{"formula": "Sn3SeS5", "sg": "R3", "xc": "PBE+D3(BJ)", "formation enthalpy [eV/atom]": -0.50}
{"formula": "ordered W₀.₅Mo₀.₅B₂", "sg": "R3m, no. 160", "xc": "DFT (LDA)", "formation enthalpy [eV/atom]": -0.44}
{"formula": "NiPtCoFe", "sg": "Pmmm, no. 47", "xc": "DFT-PBEsol", "formation enthalpy [eV/atom]": -0.13}
{"formula": "GaInSSe", "sg": "R3m, no. 160", "xc": "PBE+D3(BJ)", "formation enthalpy [eV/atom]": -0.55}